Calculated properties

When the reaction BuSH → SBu* + H* (by S-H scission, opening one of the surface's Si-O bonds; BuSH = butanethiol) on α-cristobalite SiO₂(101) at a coverage of 4.9 Cl nm⁻² (at a gas pressure of 10 Pa, in a 1.63 nm² simulation cell) is calculated with transition-state theory on optB88-vdW//r2SCAN+rVV10 (remark: r2SCAN+rVV10 missed its lab check on sticking probabilities; a lower path may exist; with estimated vibrations), the log10 of the rate constant of the reaction from the adsorbed state in s⁻¹ (250 °C) is -8.5.
We ran transition-state theory on optB88-vdW//r2SCAN+rVV10 on the reaction Hf(NEtMe)4 → Hf(NEtMe)3* + NEtMe* (Hf(NEtMe)4 = tetrakis(ethylmethylamido)hafnium) at a full inhibitor layer of 3-hexyne (bound by hexyne → C6H9* + ½ H2; 2.7 per nm²), less one molecule per cell, on bare Cu(111) (1.48 nm² cell, gas at 10 Pa) (remark: not checked against measurements; the inhibitors move aside, over an unknown barrier; with estimated vibrations) and found that its log10 of the rate constant of the reaction from the adsorbed state in s⁻¹ (250 °C) is -9.7.
We ran transition-state theory on rev-vdW-DF2//r2SCAN+rVV10 on the reaction O-[C4H12NSi]* + HfI4 → O-HfI3* + [C4H12NSi]I at a full inhibitor layer of bis(dimethylamino)dimethylsilane (bound by SiMe2(NMe2)2 + H* → SiC4H12N* + C2H7N; 1.7 per nm²), less one molecule per cell, on OH-terminated amorphous HfO₂ (6.7 OH nm⁻²) (at a gas pressure of 10 Pa, in a 1.19 nm² simulation cell) (remark: not checked against measurements; one patch of a glass that a learned potential made; with estimated vibrations) and found that its log10 of the rate constant of the reaction from the adsorbed state in s⁻¹ (250 °C) is -0.5.
We ran transition-state theory on rev-vdW-DF2//r2SCAN+rVV10 on the reaction O-H* + HfCpCl3 → O-HfCl3* + CpH (HfCpCl3 = trichloro(cyclopentadienyl)hafnium) on amorphous Al2O3 with 7.2 OH per nm² (1.11 nm² cell, gas at 10 Pa) (remark: this method missed its lab check on sticking probabilities; a higher saddle may lie on the way; includes a surface proton's move; one patch of a glass that a learned potential made; other bonds change too; the slab has a lower form; with estimated vibrations) and found that its log10 of the rate constant of the reaction from the adsorbed state in s⁻¹ (250 °C) is 3.0.
When the reaction SiMe3(NEt2) → SiMe3* + NEt2* (SiMe3(NEt2) = (diethylamino)trimethylsilane) on bare W(110) slab (at a gas pressure of 10 Pa, in a 1.13 nm² simulation cell) is calculated with transition-state theory on optB88-vdW//r2SCAN+rVV10 (remark: r2SCAN+rVV10 missed its lab check on sticking probabilities; with estimated vibrations), the log10 of the rate constant of the reaction from the adsorbed state in s⁻¹ (250 °C) is 2.2.
We ran transition-state theory on optB88-vdW//r2SCAN+rVV10 on the reaction Ru(EtCp)2 → C14H17Ru* + H* (by C-H scission; Ru(EtCp)2 = bis(ethylcyclopentadienyl)ruthenium) at a full inhibitor layer of butylphosphonic acid (bound by BuPO3H2 → PC4H10O3* + ½ H2; 5.7 per nm²) on bare Ru(0001) slab (at a gas pressure of 10 Pa, in a 1.57 nm² simulation cell) (remark: not checked against measurements; a structure isn't fully relaxed; a surface atom is drawn up, over an unknown barrier; from a constrained structure, not a true saddle; the reference layer relaxed to a lower form; with estimated vibrations) and found that its log10 of the rate constant of the reaction from the adsorbed state in s⁻¹ (250 °C) is -64.0.
We ran transition-state theory on optB88-vdW//r2SCAN+rVV10 on the reaction [C4H12NSi]* + Ru(tmm)(CO)3 → [C4H12NSi]Ru(tmm)(CO)2* + CO (Ru(tmm)(CO)3 = tricarbonyl(trimethylenemethane)ruthenium) at a full inhibitor layer of bis(dimethylamino)dimethylsilane (bound by SiMe2(NMe2)2 + H* → SiC4H12N* + C2H7N; 2.0 per nm²), less one molecule per cell, on OH-terminated amorphous TiO₂ (4.1 OH nm⁻²) (at a gas pressure of 10 Pa, in a 1.46 nm² simulation cell) (remark: not checked against measurements; an unconfirmed saddle; one patch of a glass that a learned potential made; with estimated vibrations) and found that its log10 of the rate constant of the reaction from the adsorbed state in s⁻¹ (250 °C) is -7.8.
When the reaction N-H* + MoCl5 → N-MoCl4* + HCl at a full inhibitor layer of benzotriazole (bound by benzotriazole + NH2* → C6H4N3* + NH3; 3.4 per nm²) on amorphous Si₃N₄, surface groups: 4.3 NH₂/nm² + 4.3 NH/nm² (at a gas pressure of 10 Pa, in a 1.16 nm² simulation cell) is calculated with transition-state theory on rev-vdW-DF2//r2SCAN+rVV10 (remark: not checked against measurements; a higher saddle may lie on the way; an unconfirmed saddle; its edge-sharing tetrahedra may be unusually reactive; one patch of a glass that a learned potential made; the slab has a lower form; with estimated vibrations), the log10 of the rate constant of the reaction from the adsorbed state in s⁻¹ (400 °C) is -8.4.